First-principles data

The (110) facet of MgPb [P4/mmm] (t_film = 7.8 Å) was studied in PBE, where its workfunction equals 3.86 eV. The (010) facet of ordered Hf0.5Ti0.5Si [Pmc21] (t_film = 15.4 Å) was studied in PBEsol, where its workfunction equals 4.00 eV. P substituting for Se (4-fold site) in a sheet of ZrSe3 (1 in 24) was studied in PBEsol, where its workfunction equals 5.29 eV. Within PBE, the (100) facet of PtSi2Ti [Pmn21] (t_film = 5.4 Å) is found to have a workfunction of 4.44 eV.